crystal & space group & case & theory & remark & strain-induced change in total energy [meV per atom] & direction-averaged in-plane stress σip (positive for tension) [GPa] \\
\hline
iron hemiboride & I4/mcm, #140 & +2.4% biaxial strain in the (001) plane, other dimensions held & r2SCAN+rVV10 & doubtful & 16.81 & 11.83 \\
Fe₂PtPd₄Ni₅ & Pm, #6 & +2.25% biaxial strain in the (001) plane & EAM (force field) & - & 9.407 & 5.197 \\